Simulation summary

compound & system & functional & remark & substitutional energy [eV] \\
\hline
wurtzite-derived Zn2PN3 & substitutional Se impurity at the N site (Se(N)) (next to 1 P), site fraction 1/18 & MS-B86bl & doubtful: it includes the strain energy of another functional's geometry & 3.60 \\